Simulation summary

## GdInO3 in P6_3cm
r²SCAN shifted to the HSE06 gap results
n_∞: 1.98
ε_inf: 3.91
refractive index at 589 nm: 2.02
double refraction at long wavelengths: 0.006
birefringence Δn at 589 nm: 0.010
Abbe number: 29

## TlMnSnBr5 in C2/c
r²SCAN+U+rVV10 shifted to the HSE06 gap results
n_∞: 2.08
ε_inf: 4.31
refractive index at 589 nm: 2.18
double refraction at long wavelengths: 0.033
birefringence Δn at 589 nm: 0.029
Abbe number: 13

## AcMn3Ga4O12 in Im-3
r²SCAN+U shifted to the HSE06 gap results
n_∞: 2.10
ε_inf: 4.41
refractive index at 589 nm: 2.15
Abbe number: 28
optical absorption edge at 1 μm⁻¹ (direct transitions only): 4.37 eV
calculated absorption onset energy minus bandgap: 0.05 eV

## CsRb3Mg2Pb2 in Pm
r²SCAN shifted to the HSE06 gap results
n_∞: 3.51
ε_inf: 12.3
refractive index at 589 nm: 2.52
double refraction at long wavelengths: 0.670
birefringence Δn at 589 nm: 1.008
optical absorption edge at 1 μm⁻¹ (direct transitions only): 0.66 eV

## La2NiSiI2 in P3m1
r²SCAN+rVV10 shifted to the HSE06 gap results
n_∞: 3.51
ε_inf: 12.3
refractive index at 589 nm: 3.42
double refraction at long wavelengths: 0.642
birefringence Δn at 589 nm: 0.225
optical absorption edge at 1 μm⁻¹ (direct transitions only): 0.84 eV

## Na2AcScTe4 in P2/m
r²SCAN+rVV10 shifted to the HSE06 gap results
n_∞: 2.63
ε_inf: 6.93
refractive index at 589 nm: 3.08
double refraction at long wavelengths: 0.188
birefringence Δn at 589 nm: 0.403
optical absorption edge at 1 μm⁻¹ (direct transitions only): 2.39 eV

## (NH3OH)C3H2O2N9 in P1
r²SCAN+rVV10 shifted to the HSE06 gap results
n_∞: 1.95
ε_inf: 3.80
refractive index at 589 nm: 2.14
double refraction at long wavelengths: 0.825
birefringence Δn at 589 nm: 1.137
optical absorption edge at 1 μm⁻¹ (direct transitions only): 2.43 eV

## YBiO2S in P3m1
r²SCAN shifted to the HSE06 gap results
n_∞: 2.54
ε_inf: 6.44
refractive index at 589 nm: 2.68
double refraction at long wavelengths: 0.065
birefringence Δn at 589 nm: 0.076
Abbe number: 14

## C12H16FNO4 in P-1
r²SCAN+rVV10 shifted to the HSE06 gap results
n_∞: 1.66
ε_inf: 2.77
refractive index at 589 nm: 1.69
double refraction at long wavelengths: 0.212
birefringence Δn at 589 nm: 0.235
Abbe number: 34

## CaNbWO6 in Pc
r²SCAN+U shifted to the HSE06 gap results
n_∞: 2.49
ε_inf: 6.18
refractive index at 589 nm: 2.25
double refraction at long wavelengths: 0.092
birefringence Δn at 589 nm: 0.370
optical absorption edge at 1 μm⁻¹ (direct transitions only): 1.33 eV

## Cs2ZrMo3O12 in C2/c
r²SCAN shifted to the HSE06 gap results
n_∞: 1.84
ε_inf: 3.40
refractive index at 589 nm: 1.89
double refraction at long wavelengths: 0.055
birefringence Δn at 589 nm: 0.059
Abbe number: 29

## MgZnO2 in P3m1
r²SCAN shifted to the HSE06 gap results
n_∞: 1.77
ε_inf: 3.14
refractive index at 589 nm: 1.81
double refraction at long wavelengths: 0.001
birefringence Δn at 589 nm: 0.003
Abbe number: 26

## Tl2PdCl4 in P4/mmm
r²SCAN+rVV10 shifted to the HSE06 gap results
n_∞: 2.00
ε_inf: 3.99
refractive index at 589 nm: 2.06
double refraction at long wavelengths: 0.135
birefringence Δn at 589 nm: 0.160
optical absorption edge at 1 μm⁻¹ (direct transitions only): 3.83 eV

## NaLi2Ba3H9 in P-3m1
r²SCAN shifted to the HSE06 gap results
n_∞: 2.02
ε_inf: 4.10
refractive index at 589 nm: 2.11
double refraction at long wavelengths: 0.002
birefringence Δn at 589 nm: 0.002
Abbe number: 16

## K2TcBrCl5 in I4mm
r²SCAN+rVV10 shifted to the HSE06 gap results
n_∞: 1.93
ε_inf: 3.72
refractive index at 589 nm: 2.02
double refraction at long wavelengths: 0.048
birefringence Δn at 589 nm: 0.067
Abbe number: 13

## CaBeO2 in P3_121
r²SCAN shifted to the HSE06 gap results
n_∞: 1.76
ε_inf: 3.08
refractive index at 589 nm: 1.77
double refraction at long wavelengths: 0.009
birefringence Δn at 589 nm: 0.009
Abbe number: 59